Computed values

tetragonal NbMoCu6 intermetallic in P4/mmm, No. 123; DFT-PBEsol; lowest q = 0 optical phonon frequency ν_opt (minus sign if imaginary) 27.76 cm^-1; phonon-induced electrical resistivity parallel to the basal plane at 300 K 38.05 μΩ cm; phonon resistivity ρph parallel to c at T = 300 K 34.00 μΩ cm; electron-phonon coupling constant λ 0.372; electron mean free path at 300 K 4.535 nm